Mo5Ta7W4 in P-43m, No. 215 / PBEsol (remark: doubtful) / refractive index at 193 nm 1.010